First-principles data

Formula & Symmetry & Case & Method & Remark & Result \\
\hline
bixbyite In$_{2}$O$_{3}$ & Ia-3, cubic & ruthenium hopping between interstitial positions, path: the lowest for long-range travel, charge +2 & r²SCAN & a change of spin could lower the barrier; a doubtful electronic state; not checked against measurements & barrier height for migration 2.20 eV; volume of migration, defined as +∂E$_{m}$/∂p 9.5 Å³ \\
the Ti adatom on Al-terminated L10 TiAl(111) & - & ideal cut, lowest-energy termination & PBEsol & the same calculation in r2SCAN missed its lab check on pure metals' adatoms; uses lower magnetic states in which it wasn't relaxed; this ideal face wouldn't be stable in equilibrium & migration barrier along [1-10] 1.00 eV; migration barrier perpendicular to [1-10] 1.00 eV \\
3C-SiC & F-43m & Au migration by the interstitial mechanism, path: the lowest for long-range travel, charge +1 & r²SCAN & not checked against measurements & barrier height for migration 1.74 eV; volume of migration, defined as +∂E$_{m}$/∂p 2.1 Å³; strain derivative of the migration barrier for biaxial strain in the (001) plane (tensile positive), minimum over orientations -66 meV/%; maximum ∂E$_{m}$/∂ε$_{biax}$ over orientations, (001) plane, tensile strain positive -27 meV/%; minimum strain derivative of the migration barrier over orientations, uniaxial stress along [110] (tensile strain positive) -161 meV/%; (∂E$_{m}$/∂ε)_max over orientations, uniaxial stress along [110], tension positive 91 meV/% \\
Zr & P6$_{3}$/mmc, hexagonal & titanium diffusing by the vacancy mechanism, substitutional on the Zr site, paired with V_Zr & RPBE on r2SCAN geometries & not checked against measurements & in-plane migration barrier, (001) plane 0.84 eV; upper bound on the barrier to 3D long-range migration, E$_{m}$ 0.88 eV; highest saddle-point energy for solute jumps, relative to the most stable solute–vacancy pair 0.84 eV; solute–vacancy binding enthalpy at 0 K (positive when the pair is bound) 0.01 eV \\
diffusion of the Si vacancy in bulk C54 TiSi2 & - & - & RPBE+D4 & the same calculation in r2SCAN missed its lab check & migration energy (E$_{m}$) 0.57 eV \\
fluorite-type CoSi2 & Fm-3m & As migration by the vacancy mechanism, path: the lowest for long-range travel, on Si's site, paired with a vacancy of Si & RPBE & not checked against measurements & barrier height for migration 1.65 eV \\
Al8Mo3 & C2/m & Al on Mo's site paired with one Mo vacancy, cell with β = 101° & PBEsol & the same calculation in r2SCAN missed its lab check on diffusion in compounds; a lower path may exist; the path runs obliquely to this direction & migration energy along the c axis 5.32 eV; Q∥c (formation plus migration), stoichiometric crystal at 300 °C 8.54 eV; migration barrier along the c axis relative to the lowest metastable state on the path 4.75 eV \\
Nb$_{2}$N & P-31m, trigonal & aluminum hopping between interstitial positions & PBEsol on r2SCAN geometries & not checked against measurements & in-plane migration barrier, (001) plane 1.59 eV; 3D migration barrier 2.25 eV; solution energy at the highest saddle point, relative to bulk Al 6.76 eV; energy of the true interstitial relative to the lowest-energy configuration, in which it occupies a host site 0.27 eV; diffusion barrier between interstitial sites, excluding paths that rest on a host atom's site 1.33 eV \\
wurtzite AlN & - & vacancy-mediated oxygen diffusion on the nitrogen sublattice, path: the lowest for long-range travel within one plane, charge +2 & HSE06 & the pair may not be bound; not checked against measurements & barrier height for migration 4.52 eV \\
Al3V & I4/mmm & interstitial V, D022 structure & RPBE & the same calculation in r2SCAN missed its lab check on diffusion in compounds; a lower path may exist & E$_{m}$ in the basal plane 0.90 eV; sum of defect formation energy and basal-plane migration barrier, stoichiometric crystal at 300 °C 5.66 eV; migration energy along the c axis 1.82 eV; Q∥c (formation plus migration), stoichiometric crystal at 300 °C 6.58 eV \\
Mo$_{2}$N & I4$_{1}$/amd, tetragonal & copper hopping between interstitial positions & r²SCAN & not checked against measurements; the host's order may not be its lowest; the perfect host can distort, which makes this less sure; a lower, rearranged form of the interstitial may be missing & 3D migration barrier 2.49 eV; solution energy at the highest saddle point, relative to bulk Cu 5.25 eV \\
diffusion of interstitial Al along the Σ3(112)[1-10] symmetric tilt grain boundary of RuAl with the CsCl structure & - & - & r²SCAN & not checked against measurements & migration barrier along [1-10] 0.41 eV; migration barrier along [11-1] 0.89 eV \\
the Si adatom on Rh/Si-terminated MnP-type RhSi(101) & - & top atoms shifted to the lowest form found in the cut's own cell & PBEsol & the same calculation in r2SCAN missed its lab check on pure metals' adatoms; a lower path may exist & migration barrier perpendicular to [010] 0.87 eV; E$_{a}$ of diffusion ⊥ [010], formation energy included, stoichiometric crystal at 300 °C 1.88 eV \\
α-Al$_{2}$O$_{3}$ & R-3c, rhombohedral & germanium hopping between interstitial positions, path: the lowest for long-range travel, charge +4 & r²SCAN & not checked against measurements & barrier height for migration 3.58 eV \\
RuTi & Pm-3m, cubic & cobalt diffusing by the vacancy mechanism, substitutional on the Ru site, paired with V_Ru & r²SCAN & not checked against measurements; an upper bound; activation energies built on it missed their lab check & 3D migration barrier 4.17 eV; highest saddle-point energy for solute jumps, relative to the most stable solute–vacancy pair 3.27 eV \\
V2N & P-31m & Co migration by the interstitial mechanism & RPBE on r2SCAN geometries & not checked against measurements & in-plane migration barrier, (001) plane 1.79 eV; 3D migration barrier 2.09 eV; solution energy at the highest saddle point, relative to bulk Co 5.02 eV \\